Simulation summary

- C$_{11}$H$_{14}$OS [P$\bar{1}$]: r2SCAN+rVV10 energy spacing of the two uppermost valence bands 0.44 eV
- KLiBe$_{2}$F$_{6}$ [C2/c]: DFT-r2SCAN energy spacing of the two uppermost valence bands 0.00 eV
- RbBe$_{2}$AsH$_{2}$ [Cmcm]: DFT-r2SCAN energy spacing of the two uppermost valence bands 0.06 eV
- SrV2O6 [C222]: DFT-r2SCAN energy spacing of the two uppermost valence bands 0.00 eV